DFT results

At the HSE06 level, Bi1 In5 Sb2 Sn1 Te1 in P1, #1 (remark: doubtful: the k-mesh, or the interpolation on it, may be too coarse) shows a formation energy referenced to the P1 phases of In₅SnSb₃Te and In₅SnBi₃Te of 2.943 meV per atom.